At the transition-state theory on HSE06-D3(BJ)//r²SCAN+rVV10 level, the reaction [C4H9S]* + ZrCp(NMe2)3 → NMe2* + [C4H9S]Zr(C5H5)(NMe2)2 (ZrCp(NMe2)3 = (cyclopentadienyl)tris(dimethylamido)zirconium) at a full inhibitor layer of butanethiol (bound by BuSH + OH* → C4H9S* + H2O; 3.3 per nm²) on amorphous HfO2 surface with an OH density of 6.7 nm⁻² (1.19 nm² cell, gas at 10 Pa) (remark: not checked against measurements; from a constrained structure, not a true saddle; one patch of a glass that a learned potential made; with estimated vibrations) shows a Arrhenius activation energy of the reaction from the adsorbed state (250 °C) of 1.38 eV, a log10 of the rate constant of the reaction from the adsorbed state in s⁻¹ (250 °C) of -3.6, a log10 of the reverse rate constant in s⁻¹ (250 °C) of 3.0 and a log10 of the reaction probability per collision (250 °C) of -15.7.